PdCu2In in P4/mmm
functional: MACE-MPA-0 (machine-learned potential)
min. optical phonon freq. at Γ (imag. as negative): 102.3 cm^-1

AgScSSe in Cm, -2% equibiaxial strain in (010)
functional: MACE-MPA-0 (machine-learned potential)
E_strain: 5.213 meV/atom
average in-plane stress (tensile positive): -2.022 GPa

NbMo3 in Cmcm
functional: GGA-PBEsol
cell volume per atom: 15.8 Å^3/atom

TaCu3Se2Te2 in Cmm2
functional: PET-OMAD-S (machine-learned potential)
compression modulus: 36 GPa